We ran r²SCAN+rVV10//rev-vdW-DF2 on the reaction Ti(CH3CH(CH2)CH3)F3* → TiF3* + CH3CH(CH2)CH3* on Al-terminated γ-TiAl(110) (remark: this method puts whole depositions too far uphill; the energy of spin polarization is rev-vdW-DF2's; the slab's lower magnetic state isn't used) and found that its energy change of the surface reaction, each species adsorbed on its own is 0.86 eV.
We ran r²SCAN+rVV10//rev-vdW-DF2 on Mo(OH)_ads + H_ads -> Mo_ads + H2O_ads on t-MoSi2(112) (Si-terminated) (remark: this method puts whole depositions too far uphill) and found that its energy change of the surface reaction, each species adsorbed on its own is 1.67 eV.
We ran RPBE//rev-vdW-DF2 on the chain-breaking step C6* → CCCC* + C2* on the Co/Si-terminated CoSi(100) slab (chain-C6: a chain of bare carbon atoms) (remark: not checked against measurements) and found that its energy change of the surface reaction, each species adsorbed on its own is 0.77 eV.
We ran r²SCAN+rVV10 on the etch step CH3F(g) → CH3 (on 1 Si) + F (on 1 Si) (CH3F breaking its C-F bond) on bare Si(100), with buckled dimers (p(2×2)) (1.18 nm² cell) (remark: not checked against measurements; its electronic state is in doubt) and found that its best-site reaction energy, ΔE_r, with the separated reactants as the zero of energy is -3.96 eV.
We ran optB88-vdW//rev-vdW-DF2 on the fragmentation of adsorbed CoH(PF3)4 into CoH(PF3)3 and PF3 adspecies on Si-terminated CoSi2(111) (remark: this method puts whole depositions too far uphill) and found that its energy change of the surface reaction, each species adsorbed on its own is -1.24 eV.
When the surface reaction CH3C(CH2)(CH3)N_ads → CH3C(CH2)CH3_ads + N_ads on single-crystal Mo(111) is calculated with optB88-vdW//rev-vdW-DF2 (remark: not checked against measurements), the energy change of the surface reaction, each species adsorbed on its own is -0.60 eV.
We ran RPBE//rev-vdW-DF2 on the elementary step CH3O* → CH3* + O* at the Ni/Si-terminated (111) surface of NiSi (remark: not checked against measurements) and found that its energy change of the surface reaction, each species adsorbed on its own is -1.27 eV.
We ran RPBE//rev-vdW-DF2 on the reaction CH2OH* → CH2* + OH* on Si-terminated C54-TiSi2(111) (remark: not checked against measurements) and found that its energy change of the surface reaction, each species adsorbed on its own is -0.92 eV.
We ran RPBE//rev-vdW-DF2 on the elementary step SiBr2Cl2* + * → SiBr2Cl* + Cl* on Mo5Si3(110) with Si termination (remark: not checked against measurements) and found that its energy change of the surface reaction, each species adsorbed on its own is -0.97 eV.
When the reaction Ru(tmm)(CO)3 → Ru(tmm)(CO)2* + CO* (Ru(tmm)(CO)3 = tricarbonyl(trimethylenemethane)ruthenium) at a full inhibitor layer of iodoethane (bound by EtI → C2H5* + I*; 2.7 per nm²) on clean copper (111) surface (A = 1.48 nm² per cell) is calculated with rev-vdW-DF2//r²SCAN+rVV10 (remark: not checked against measurements), the energy change of reaction from isolated reactants to adsorbed products is 0.28 eV.
When the reaction O-H* + HfI4 → O-HfI3* + HI at a full inhibitor layer of aniline (bound by aniline + OH* → C6H6N* + H2O; 4.2 per nm²) on amorphous HfO2 with 6.7 OH/nm² (A = 1.19 nm² per cell) is calculated with rev-vdW-DF2//r²SCAN+rVV10 (remark: not checked against measurements; one patch of a glass that a learned potential made; other bonds change too), the energy change of reaction from isolated reactants to adsorbed products is 1.17 eV and the ΔE_rxn (separated reactants → separated products) is 0.34 eV.
We ran RPBE//rev-vdW-DF2 on *IrCl(CO)3 + *Al → *Ir(CO)3 + *AlCl on Ir(111) (remark: this method puts whole depositions too far uphill) and found that its energy change of the surface reaction, each species adsorbed on its own is -1.85 eV.